Computed values

According to LDA on r²SCAN+rVV10 geometries, an MFM capacitor at V = 0 (film: Pca21 Hf₀.₅Zr₀.₅O₂ (001), both electrodes: TiN (111) with Ti termination) (8 cation planes thick, ordered alloy, rock-salt TiN strained to fit the film, abrupt single-domain model, polarization counted from cubic fluorite, with 1/6 O added for each outermost cation at its top interface, polarized toward the top interface) (remark: not checked against measurements; sensitive to spin; the reference film became distorted at an interface) has a top-interface n-type SBH change from its stoichiometric value of 0.30 eV.
According to HSE06+D3(BJ)//r²SCAN+rVV10, a 6-atom Ag cluster on a free monolayer of MoS2, with one top S in 16 missing (lowest form found, unreacted with the surface) (remark: the same calculation in r2SCAN+rVV10 missed its lab check; each separated part has a vacancy of its own) has an energy released per atom when isolated adatoms aggregate into the cluster (positive if exothermic) of -0.74 eV and a fragmentation energy into adsorbed clusters of 4 and 2 atoms of -0.05 eV.
According to harmonic transition-state theory on optB88-vdW//rev-vdW-DF2, the reaction Al(CH3)2(Cp)* → Al(CH3)2* + (Cp)* on Al-terminated RuAl(100) (remark: the same calculation in rev-vdW-DF2 missed its lab check on barriers) has a 200 °C forward rate constant, log10(k/s⁻¹) of 11.3, a 300 °C forward rate constant, log10(k/s⁻¹) of 11.7, a 400 °C forward rate constant, log10(k/s⁻¹) of 12.0, a 300 °C reverse rate constant per site at unit coverages, log10(k/s⁻¹) of 11.5 and a log10 of the reactive sticking coefficient at 300 °C of 0.0.
At the PBE0-D3(BJ) level, the gas-phase reaction ZrCl2(OH)2 → ZrCl(OH)2 + Cl shows a reactant Zr-Cl distance to the leaving group of 2.359 Å, a Σ(Wiberg-Mayer bond orders) to the leaving ligand of 0.94, a relaxed force constant of the breaking bond of 220 N/m, a net charge on the dissociating ligand in the undissociated reactant from Bader analysis of -0.66 e and a non-ZPE-corrected dissociation energy to fragments in their unrelaxed geometries of 518 kJ/mol.
According to r²SCAN on r²SCAN+rVV10 geometries, a surface Ir atom (bonded to 9 Ir, and to F of the adsorbate; 1.2 Å below the adsorbate-free surface's top heavy atom; one of 2 alike) beside reacted SF4 (split into F2OS (with O from the slab, on Ir) and 2 × F (on Ir)) on p(2×2)-O/Ir(111) (0.25 ML, fcc hollow) (coverage 0.98 per nm²) (remark: other products may be lower) has a Bader charge on Ir in the ground state of 0.32 e, a q_Bader(Ir) with the core hole (hole charge included) of 0.14 e and a difference between the highest and lowest initial-state Ir 4f7/2 shifts of like atoms of 0.20 eV.
At the r²SCAN ΔSCF on r²SCAN+rVV10 geometries level, a surface O atom (bonded to H and Si, and to Hf of the adsorbate; 0.2 Å below the adsorbate-free surface's top heavy atom) beside the adsorbed product of the step Al-O-H* + HfCl4 → Al-O-HfCl3* + HCl (earlier: AlMe3 monomer binds at O-H and loses Me as CH4, then H2O replaces the grafted group's Me with OH, releasing CH4 (twice)) on (101)-oriented α-cristobalite SiO₂ with a single-silanol surface concentration of 4.9 × 10¹⁴ cm⁻² (coverage 0.61 per nm²) (remark: its lab check passed, but had no case like this; the product may have lower forms) shows an O 1s BE (vs. E_vac of the adsorbate-free surface, one-point calibration to experiment) of 539.60 eV, an O 1s CLS relative to the substrate component of 1.63 eV, an initial-state O 1s chemical shift referenced to the substrate signal of 1.66 eV and an O 1s final-state shift vs. the substrate line of -0.03 eV.
At the r²SCAN+rVV10 level, the reaction Br* + H* → HBr(g) (recombinative desorption) at an atom of a step's edge and the lower terrace's nearest (Si-Br and C-H) on H-covered 4H-SiC(000-1) with bilayer steps, apart from the reacting sites (2.62 nm² cell) shows a transition-state interatomic distance of the Br–H bond made in the reaction of 1.46 Å, a R(C-H) in the transition-state geometry, bond broken of 2.55 Å, a R(Si-Br) in the transition-state geometry, bond broken of 4.01 Å and a lower limit of the transition-state imaginary frequency of 322 cm⁻¹.
At the r²SCAN-D4//ωB97X-D3(BJ) level, gaseous MnCp2 (name: bis(cyclopentadienyl)manganese) (remark: not checked against measurements; a ground state's spin is unsure) shows a vertical electron affinity (VEA) of 0.40 eV.
According to HSE06, a Si vacancy defect near the (110) Si/SiO₂ interface (2.9 Å into the Si from interface 1, at a site bonded to 4 Si) (remark: one site in one model; this method missed its lab check) has an isotropic part of the 29Si hyperfine tensor at the atom with the largest spin, charge state +1 of -127.5 MHz.
According to r²SCAN+rVV10, the reaction In(CH3)3(g) → In(CH3)2* + CH3* (dissociative adsorption; In(CH3)2 goes to the N atom and CH3 to the Al atom) at two top atoms that surface each other across a trough (bare Al and bare N) on clean (10-10)-oriented AlN surface (1.23 nm² cell) has an In-N bond length of the newly formed bond in the product of 2.38 Å and a C-Al bond length of the newly formed bond in the product of 2.00 Å.
At the CCSD(T)//ωB97X-D3(BJ) level, gaseous NBr2 (name: nitrogen dibromide) (remark: not checked against measurements) shows an ionisation energy (vertical) of 9.58 eV, an adiabatic ionization energy of 9.52 eV, a vertical electron affinity (VEA) of 1.85 eV, an adiabatic EA (anion relaxes to weakly associated fragments) of 2.30 eV and a VDE (anion optimizes to a loose complex of fragments) of 3.87 eV.
According to PBEsol on HSE06 geometries, a Ti-for-Hf substitution in ordered Hf₀.₅Zr₀.₅O₂ (Pc) (polar orthorhombic phase, Hf and Zr in alternate (001) planes, charge +2, spin 1, about C1 symmetry, nucleus: Ti with 7 O at 1.90 to 2.21 Å, part of the defect, 2.21 Å from the atom with the most spin) (remark: transition-metal guests' couplings missed their lab check; a lower, rearranged state exists; much of the isotropic part may be the PAW potential's error; the orbital term is left out, and may be large) has an isotropic HFCC of titanium-47 of 2.68 MHz.